Mn at the Σ5 (210)[001] symmetric tilt grain boundary in fcc Ir, substituting for Ir, 1.21 solute atoms per nm²
functional: r2SCAN
smallest distance between an manganese atom and any iridium atom: 2.82 Å
QTAIM (Bader) atomic charge of the Mn solute: 1.04 e
extra boundary-normal displacement of the grains compared with the clean boundary (positive = expansion): 0.01 Å
local magnetic moment on the Mn solute: 3.95 μ_B